DFT results

Task: estimate the PBEsol result for BaPd2Sb2Zr(11-20) (space group P-3m1) (t_film = 9.1 Å).
Answer: γ_surf 0.98 J/m^2